MgZrPtGa [F4̄3m] was studied in r²SCAN, where its volume-specific absorption cross-section σ_abs/V of a small sphere in H₂O (400–700 nm) equals 14 μm²/μm³ and its volume-specific absorption cross-section σ_abs/V of a small sphere in H₂O (700–1350 nm) equals 5.7 μm²/μm³.
Within r²SCAN, BaMg₉Pt₂ [I4₁/amd] is found to have a d_NN(Mg–Pt) of 2.80 Å, a shortest Mg–Mg distance of 2.91 Å and a d_NN(Ba–Mg) of 3.74 Å.
Within r2SCAN+rVV10, C₂H₈Cl₃CuN [P1̄] is found to have an electron band mass of 7.60 m_e.
Cs₆Cl₅F [C2/m] was studied in r2SCAN+rVV10, where its energy separation between the two highest valence bands equals 0.00 eV.
Within HSE, Rb₂LiGaBi₂ [Ibam] is found to have a calculated min. direct gap of 0.82 eV, a bandgap calculated with spin–orbit coupling (SOC) of 0.19 eV and a calculated lowest direct bandgap including spin-orbit interaction of 0.22 eV.
Within r²SCAN, YAg₂Ga₂ [I4/mmm] is found to have a volume-specific absorption cross-section σ_abs/V of a small sphere in H₂O (400–700 nm) of 27 μm²/μm³ and a volume-specific absorption cross-section σ_abs/V of a small sphere in H₂O (700–1350 nm) of 5.1 μm²/μm³.
ZrCoGa₂ [Cmcm] was studied in r²SCAN, where its elastic stiffness constant C11 equals 245 GPa, its elastic stiffness constant C12 equals 86.1 GPa, its elastic stiffness constant C13 equals 145 GPa, its elastic stiffness constant C22 equals 256 GPa, its elastic stiffness constant C23 equals 83.2 GPa and its elastic stiffness constant C33 equals 220 GPa.
MnNi₅Ge [P4/mmm] was studied in r²SCAN, where its Mn local moment equals 3.58 μ_B and its Ge local moment equals -0.05 μ_B.
Rb₃K(O₂)₄ [I4̄2m] was studied in r²SCAN, where its V/N equals 21 Å³/atom.
Within r2SCAN+U, Mg₄NiO₅ [C2/m] is found to have a dE_g/dP of 8.7 meV/GPa, a calculated band gap volume deformation potential of -1.53 eV, a calculated logarithmic volume derivative of the minimum direct bandgap of -1.91 eV, a slope of ln(magnetic moment) vs. ln(volume) of -0.01 and a bulk modulus of 175 GPa.
La2FeSbO7 [Imma] was studied in r2SCAN+U, where its shear modulus μ equals 82.2 GPa, its modulus of elasticity in tension equals 213 GPa, its Poisson's ratio σ equals 0.29, its density equals 6.36 g/cm^3, its bulk modulus equals 171 GPa and its universal elastic anisotropy (A_U) equals 0.04.
Within r²SCAN, Pt₁₂Zn₃Al [P4/mmm] is found to have a d_NN(Pt–Al) of 2.74 Å, a shortest Pt–Pt distance of 2.74 Å and a d_NN(Pt–Zn) of 2.75 Å.